First-principles data

When the gas-phase dissociative ionization e⁻ + SbH → Sb⁺ + H + 2 e⁻ is calculated with B2GP-PLYP-D3(BJ)//ωB97X-D3(BJ) (remark: not checked against measurements; an atom's spin-orbit lowering may be too small), the thermochemical threshold energy at 0 K is 11.02 eV. When the gas-phase dissociative ionization e⁻ + SeH(iPr) → Se(iPr) + H⁺ + 2 e⁻ is calculated with PBE0-D3(BJ)//ωB97X-D3(BJ) (remark: not checked against measurements), the thermochemical threshold energy at 0 K is 16.77 eV. When the gas-phase dissociative electron attachment e⁻ + Si(NEtMe)(OMe)2 → Si(OMe)2 + NEtMe⁻ is calculated with ωB97M-V//ωB97X-D3(BJ) (remark: not checked against measurements), the thermochemical threshold energy at 0 K is 1.18 eV. We ran B2GP-PLYP-D3(BJ)//ωB97X-D3(BJ) on the gas-phase dissociative ionization e⁻ + GeMe3(OiPr) → GeMe3 + OiPr⁺ (rearranged) + 2 e⁻ (remark: not checked against measurements) and found that its thermochemical threshold energy at 0 K is 9.74 eV.